Computed values

N at a vacancy of Ir near Ir on Al's site in IrAl (Pm-3m) was studied in LAK + defect scattering theory (remark: not checked against measurements; spin-orbit coupling would change it), where its dρ_0/dc (c → 0) equals 134 μΩ cm per at.%.
One extra S atom in nickel silicide NiSi (Pnma) (occupying a Ni site after displacing its Ni atom) was studied in RPBE + defect scattering theory (remark: not checked against measurements; a host atom left its site as it relaxed; another form may be the real one; another form has nearly the same energy), where its orientationally averaged specific residual resistivity (dilute limit) equals 35.8 μΩ cm per at.%.
Cl at a vacancy of Cu near Cu on Al's site in Cu-Al compound Cu₂Al₃ (P-3m1) (in place of one Al atom on the 2d site) was studied in LAK + defect scattering theory (remark: not checked against measurements), where its orientationally averaged specific residual resistivity (dilute limit) equals 31.3 μΩ cm per at.%.
The rearranged defect that replaces one Al with N in PtAl (P213) was studied in LAK + defect scattering theory (remark: not checked against measurements; only the initial slope, as a whole at.% may add far less; may not be converged with the cell's size; less reliable, as a host atom has left its site; spin-orbit coupling would change it), where its dρ_0/dc (c → 0) equals 199 μΩ cm per at.%.
A Zr-site vacancy complexed with O at an interstitial site in zirconium silicide Zr₂Si (I4/mcm) was studied in RPBE + defect scattering theory (remark: not checked against measurements), where its orientationally averaged specific residual resistivity (dilute limit) equals 69.2 μΩ cm per at.%.
A vacancy complexed with N at an interstitial site in Ta (Im-3m) was studied in r²SCAN + defect scattering theory, where its dρ_0/dc (c → 0) equals 8.92 μΩ cm per at.%.
Within PBEsol + defect scattering theory, a Si-site vacancy complexed with N at an interstitial site in nickel silicide NiSi₂ (Fm-3m) (in a hole beside the vacant site) (remark: not checked against measurements; the real crystal may never be dilute in its defects) is found to have a dρ_0/dc (c → 0) of 33.0 μΩ cm per at.%.
Within PBEsol + defect scattering theory, Pt on Co's site near Co on Si's site in cobalt silicide CoSi₂ (Fm-3m) (remark: not checked against measurements) is found to have a dρ_0/dc (c → 0) of 25.7 μΩ cm per at.%.
Interstitial C next to a vacancy of Hf in HfSi (Pnma) was studied in r²SCAN + defect scattering theory (remark: not checked against measurements; only the initial slope, as a whole at.% may add far less; spin-orbit coupling would change it; another form may be the real one), where its orientationally averaged specific residual resistivity (dilute limit) equals 136 μΩ cm per at.%, its dilute-limit defect resistivity per at.% for current along a equals 139 μΩ cm per at.%, its b-axis residual resistivity per atomic percent in the dilute limit equals 123 μΩ cm per at.% and its dilute-limit defect resistivity per at.% for current along c equals 148 μΩ cm per at.%.
Within LAK + defect scattering theory, O at a vacancy of Al near Al on Zr's site in Zr-Al compound Zr₄Al₃ (P6/mmm) (in place of one Zr atom on the 2d site) (remark: not checked against measurements) is found to have an orientationally averaged specific residual resistivity (dilute limit) of 74.4 μΩ cm per at.%.
An Al-site vacancy complexed with N at an interstitial site in Al-Mo compound Al₅Mo (R-3c) (vacancy on the 12c Al site, in a hole beside the vacant site) was studied in LAK + defect scattering theory (remark: not checked against measurements; probably only metastable against splitting into two defects), where its orientationally averaged specific residual resistivity (dilute limit) equals 28.1 μΩ cm per at.%.
Within r²SCAN + defect scattering theory, a Ru-site vacancy complexed with C at an interstitial site in ruthenium silicide RuSi (Pm-3m) (remark: not checked against measurements) is found to have a dρ_0/dc (c → 0) of 27.0 μΩ cm per at.%.